First-principles data

Crystal  Symmetry  Case  Functional  Remark  Net spin moment of the cell [μB]  Largest spin moment on one atom [μB]
ordered In0.625Ga0.375Se  Pm  neutral gallium vacancy (site 1 of 3), periodic cell with 32 atoms  rVV10  doubtful: the moment doesn't fit the electron count, so bands are partly filled on this k-mesh  0.572  0.068
FeMnSi  P3m1  neutral antisite silicon on the iron sublattice (next to 2 Mn and 6 Si), periodic cell with 36 atoms  MS1  not the ground state  14  2.345
6H-silicon carbide  P63mc  iridium incorporated on the silicon sublattice (site 2 of 3), 1-in-24 replacement  mBEEF  doubtful  0.500  0.213
HfSe  I41md  Bi substituting for Hf, 1 in 18  DFT (r2SCAN)  doubtful: the moment doesn't fit the electron count, so bands are partly filled on this k-mesh  0.641  0.072